DFT results

alpha-tetraselenium tetranitride
functional: r²SCAN+rVV10
mass density: 4.26 g/cm³
formation energy with respect to competing phases: 832 meV atom⁻¹
cohesive energy of the solid: 2.94 eV/atom
lab value: density = 4.2 g/cm³ (monoclinic)

BaSr2Ti2O7 (I4/mmm)
functional: DFT-r2SCAN
mass density: 5.41 g/cm³
formation energy with respect to competing phases: 4 meV atom⁻¹
cohesive energy of the solid: 6.27 eV/atom

MgMnSc4Te8 (F-43m)
functional: DFT-r2SCAN
mass density: 4.84 g/cm³
formation energy with respect to competing phases: 6 meV atom⁻¹
cohesive energy of the solid: 4.06 eV/atom

Y2TiO5 (C2/c)
functional: r²SCAN+rVV10
mass density: 4.93 g/cm³
cohesive energy of the solid: 7.18 eV/atom

Chevrel-phase Mo3Se4
functional: DFT-r2SCAN
mass density: 6.46 g/cm³
formation energy with respect to competing phases: 38 meV atom⁻¹
cohesive energy of the solid: 4.46 eV/atom
total DOS at the Fermi energy: 0.51 per eV per atom
lab value: density = 6.8 g/cm³ (X-ray density from lattice parameters)

Ta2PtC2 (I4/mmm)
functional: DFT-PBEsol
mass density: 16.01 g/cm³
formation energy with respect to competing phases: 91 meV atom⁻¹
total DOS at the Fermi energy: 0.33 per eV per atom

Pt4AgAu (P3m1)
functional: DFT-r2SCAN
mass density: 18.90 g/cm³
formation energy with respect to competing phases: 31 meV atom⁻¹
cohesive energy of the solid: 4.84 eV/atom
total DOS at the Fermi energy: 1.07 per eV per atom

Co3Ir (P2/c)
functional: DFT-r2SCAN
mass density: 13.00 g/cm³
formation energy with respect to competing phases: 42 meV atom⁻¹
cohesive energy of the solid: 5.28 eV/atom
total DOS at the Fermi energy: 0.80 per eV per atom

hafnium silicon selenide (HfSiSe) (P4/nmm)
functional: DFT-r2SCAN
mass density: 8.20 g/cm³
cohesive energy of the solid: 5.62 eV/atom
total DOS at the Fermi energy: 0.167 per eV per atom
lab value: density = 8.65 g/cm³ (tetragonal, X-ray density)

Ba3NiAs2Cl4 (P21/m)
functional: r²SCAN+rVV10
mass density: 3.89 g/cm³
formation energy with respect to competing phases: 169 meV atom⁻¹
cohesive energy of the solid: 4.27 eV/atom
total DOS at the Fermi energy: 0.24 per eV per atom

NaLa2Ti6Bi10 (Fmmm)
functional: r²SCAN+rVV10
mass density: 8.70 g/cm³
cohesive energy of the solid: 3.88 eV/atom
total DOS at the Fermi energy: 0.614 per eV per atom

W2TeSe3 (P63/mmc)
functional: DFT-r2SCAN
mass density: 8.72 g/cm³
formation energy with respect to competing phases: 19 meV atom⁻¹
cohesive energy of the solid: 4.77 eV/atom